1. In2Se5 [Cc]: r²SCAN and r²SCAN+rVV10 (remark: signs depend on the cell's orientation) ionic Pockels coefficient r11 3.91 pm/V, ionic Pockels coefficient r31 -1.95 pm/V, ionic Pockels coefficient r53 -0.62 pm/V, ionic Pockels coefficient r23 0.97 pm/V, ionic Pockels coefficient r21 -0.57 pm/V, ionic Pockels coefficient r62 0.66 pm/V